Crystal & Symmetry & Case & Theory & Remark & Result \\
\hline
Pb$_{6}$S$_{5}$Te & C2/m & (100) surface plane, 10.4 Å film & hybrid DFT (HSE06) & - & surface energy σ 0.34 J/m^2 \\
PdGeTe & P2$_{1}$3 & neutral Pd-on-Te antisite defect (Pd$_\text{Te}$), 24-atom cell, from the pure elements & rev-vdW-DF2 & doubtful: it includes the strain energy of another functional's geometry & defect formation enthalpy ΔH$_{f}$ 1.21 eV \\
RaCa2As2 & P-3m1 & (11-20) surface, 4.9 Å film & HISS & - & ionization energy 3.87 eV \\
Co$_{2}$PdNi & P$\bar{6}$m2 & (11$\bar{2}$0) surface plane, 3.8 Å film & DFT (PBEsol) & - & net magnetization 1.20 μ_B/atom \\